DFT results

| Crystal | Case | Method | Remark | Result |
|---|---|---|---|---|
| amorphous SiO$_{2}$ with a surface OH density of 4.1 nm⁻² | band of the Si-O stretch of OH bonded to Si (mixed with the bend of OH bonded to Si; motion of the slab's own bonds; the highest in wavenumber of 3 such; one mode per cell) at the reacting site after the step (O)2Hf(NEtMe)2* + H2O → (O)2Hf(NEtMe)(OH)* + HNEtMe (earlier: Hf(NEtMe)4 binds at O-H and loses NEtMe as HNEtMe, then the grafted group loses NEtMe as HNEtMe to another O-H), in-plane cell area of 1.5 nm² | DFT (PBEsol) | not checked against measurements; one small patch, and a learned potential made the glass; the product may have lower forms | infrared band strength per cell for out-of-plane polarisation 0.5 km/mol |
| amorphous InGaZnO$_{4}$ with a surface OH density of 6.9 nm⁻² | band of the O-H stretch of hydrogen-bonded OH bonded to Hf and In (one mode per cell) at the reacting site before the step O-HfCl3* + H2O → O-HfCl2(OH)* + HCl (earlier: HfCl4 binds at O-H and loses Cl as HCl), in-plane cell area of 1.2 nm² | DFT (PBEsol) | not checked against measurements; one small patch, and a learned potential made the glass; other bonds also changed, which the equation doesn't show; rough, from few k-points | integrated IR absorption intensity per cell, summed over both in-plane polarisations 1600 km/mol |